DFT results

Crystal  Case  Theory  ⁶⁹Ga quadrupole coupling constant [MHz]  Voronoi spin population of the atom [electrons]
wurtzite gallium nitride  point defect Ge_N, charge 0, spin 1/2, about C1 symmetry, nucleus: Ga with 4 N at 1.93 to 1.95 Å, 4.94 Å from the atom with the most spin  r2SCAN on HSE06 geometries  -3.97  0.006